- rhombohedral PbSnS₂ (R3̄m, no. 166), point defect Sb_Sn, site fraction 1/7: PET-OMAD-S (machine-learned potential) substitution energy 0.82 eV
- trigonal Pd₂In₃ (P3̄m1, no. 164), point defect Mn_Pd, site fraction 1/12: DFT (PBEsol) substitution energy 1.87 eV
- tetragonal Ga₃Al₃P₄As₂ (P4̄m2, no. 115), point defect Hg_Ga (next to 4 As), site fraction 1/12: r²SCAN+rVV10 substitution energy 1.90 eV
- orthorhombic Zr₃CAs (Cmcm, no. 63), point defect Si_As, site fraction 1/6: optPBE-vdW (remark: doubtful: it includes the strain energy of another functional's geometry) substitution energy 0.87 eV
- hexagonal BaPd₅ (P6/mmm, no. 191), point defect K_Ba, site fraction 1/6: r2SCAN meta-GGA (remark: doubtful: two programs disagree under PBEsol) substitution energy 2.42 eV
- D0c Pt₃Al, point defect Co_Al, site fraction 1/8: PET-OMat-S (machine-learned potential) substitution energy 2.99 eV
- monoclinic LiFeAl₂O₆ (C2/m, no. 12), point defect Co_Fe, site fraction 1/5: HSE06 hybrid DFT (remark: not the ground state; doubtful: two programs disagree under PBEsol) substitution energy 1.60 eV
- tetragonal V₈Zn (I4/mmm, no. 139), point defect Mo_V (next to 12 V and 2 Zn), site fraction 1/24: DFT-LDA (remark: doubtful: it includes the strain energy of another functional's geometry) substitution energy -0.02 eV
- trigonal Ti₃IrCo₂ (P3̄m1, no. 164), point defect Rh_Co (site 2 of 3), site fraction 1/12: HSE06 hybrid DFT (remark: doubtful: it includes the strain energy of another functional's geometry) substitution energy -0.75 eV
- monoclinic CdHgZnS₃ (P2₁, no. 4), point defect In_Hg, site fraction 1/6: r²SCAN+SOC (remark: doubtful: it includes the strain energy of another functional's geometry) substitution energy -0.06 eV
- rhombohedral Sc₃VRu₄ (R3̄m, no. 166), point defect W_V, site fraction 1/4: PET-MAD-S 1.6 (machine-learned potential) substitution energy -0.01 eV
- YSI, point defect Se_S in a sheet, site fraction 1/12: r²SCAN+D3(BJ)-ATM+SOC (remark: doubtful: it includes the strain energy of another functional's geometry) substitution energy 0.57 eV
- Cs2K2ZnSb2 (R-3m), Te substituting for Sb, 1 in 8: HSE06 hybrid DFT substitution energy -0.24 eV
- cubic Ti₄Co₇Ge₆ (Im3̄m, no. 229), point defect Al_Ge, site fraction 1/12: HSE06 hybrid DFT substitution energy -0.23 eV
- orthorhombic ScCu₂Si (Cmcm, no. 63), point defect As_Si, site fraction 1/8: MACE-MPA-0 (machine-learned potential) substitution energy -0.10 eV
- Zn2Sn2As3Sb (C2), Cd substituting for Zn, 1 in 8: HSE06 hybrid DFT (remark: doubtful: it includes the strain energy of another functional's geometry) substitution energy 0.32 eV